formula, space group, case, method, remark, E_vac − EF [eV]
Co2C (1 1 0), "Pnnm, #58", d_slab = 6.1 Å, GGA-PBEsol, -, 4.46
VAu8 (1 1 0), "I4/mmm, #139", d_slab = 12.3 Å, r²SCAN, not the ground state, 4.86
NbMo3 (0001), "R-3m, #166", d_slab = 3.7 Å, optB88-vdW, -, 4.11
HfTa2NbC4 (11-20), "R3m, #160", d_slab = 7.9 Å, HSE06, -, 3.67
Zr6GeBi2 (10-10), "P-62m, #189", d_slab = 19.8 Å, HSE06, -, 3.75
Pt2PdIn4 (10-11), "R-3m, #166", d_slab = 10.8 Å, r2SCAN+rVV10, -, 4.14
LiO3 (0 1 0), "Imm2, #44", d_slab = 5.0 Å, TASK, doubtful, 6.34
TiTaNb2N4 (1 1 0), "P4mm, #99", d_slab = 8.6 Å, GGA-PBEsol, -, 3.11
SrPd2InSn, -, "slab cut parallel to the (100) plane, thickness ≈ 9 Å, indices referred to the ordered cell, Ge substituted for the outermost Sn", vdW-DF2, -, 4.01
YIr3, C2/m, "(100) surface, 8.6 Å film", optPBE-vdW, -, 4.59
Rh4Pt, I4/m, "(001) surface, 7.6 Å film", r2SCAN+SOC, -, 5.24
Ni3CuAl2, P4/mmm, "(110) surface, 8.2 Å film", vdW-DF-cx, -, 4.87
YAl (0 0 1), "Cmcm, #63", d_slab = 4.4 Å, HSE12+SOC, -, 3.44
La3IrAu, Cmcm, "(110) surface, 11.9 Å film", GGA-PBEsol, -, 2.87
SrPdGa2, R-3m, "(11-20) surface, 8.6 Å film", LDA, -, 3.28
VSn2 (0001), "P6422, #181", d_slab = 12.1 Å, r²SCAN, doubtful, 4.21